DFT results

Within r2SCAN with HSE06 band edges, a silicon vacancy in B12MgSi2 in Pnma (4c site (0.08, 0.25, 0.87)) is found to have a number of unpaired electrons per defect of charge +2 of 0.00, a number of unpaired electrons per defect of charge 0 of 0.00, a number of unpaired electrons per defect of charge -1 of 1, a number of unpaired electrons per defect of charge -2 of 0.00 and a number of unpaired electrons per defect of charge -3 of 1.

Within HSE06, a tantalum–indium defect pair (Ta_{Hf}–In_{Hf}) in monoclinic HfO2 is found to have a binding energy of the complex for EF at midgap (positive = bound) of 0.31 eV, a binding energy of the complex for EF at the CBM (positive = bound) of -0.12 eV and a binding energy of the complex for neutral pair from neutral constituents (positive = bound) of 4.29 eV.